We ran ωB97X-D3(BJ) on the activated complex through which HfH3(CH3O) and AlH3 exchange ligands in the gas phase to form HfH4 and AlH2(CH3O) (singlet path) and found that its Hf-O distance (breaking bond) is 1.93 Å, its Mayer bond order of the breaking Hf–O bond is 0.93, its Al-H distance (breaking bond) is 2.11 Å, its Mayer bond order of the breaking Al–H bond is 0.18, its forming Hf–H bond length is 1.87 Å and its Mayer bond index for the forming Hf-H bond is 0.79.